1. V2Nb2MoWP6 in R3: HSE06 density of states within about 0.4 eV of the Fermi energy 0.369 states/eV per atom, highest Γ-point phonon frequency of the simulation cell 455.4 1/cm
2. GdFe2Si2 in I4/mmm: PBEsol density of states within about 0.4 eV of the Fermi energy 0.955 states/eV per atom, highest Γ-point phonon frequency of the simulation cell 429.9 1/cm, max. atomic spin moment m_s 6.982 μB
3. InHfIr2 in I4/mmm: optPBE-vdW density of states within about 0.4 eV of the Fermi energy 0.257 states/eV per atom
4. Y3LuGa4 in Cm: r2SCAN density of states within about 0.4 eV of the Fermi energy 0.648 states/eV per atom, highest Γ-point phonon frequency of the simulation cell 204.3 1/cm
5. MoWRh6 in P-6m2: r2SCAN density of states within about 0.4 eV of the Fermi energy 0.736 states/eV per atom, highest Γ-point phonon frequency of the simulation cell 245.7 1/cm, excess enthalpy over a mechanical mixture of P63/mmc WRh3 and P63/mmc MoRh3 -0.614 meV/atom
6. TiMoSiC3 in P3m1: r2SCAN density of states within about 0.4 eV of the Fermi energy 0.203 states/eV per atom
7. HfZrCo2Zn in C2: PBEsol density of states within about 0.4 eV of the Fermi energy 0.869 states/eV per atom
8. SrMgAg2AlIn in C2/m: WC density of states within about 0.4 eV of the Fermi energy 0.409 states/eV per atom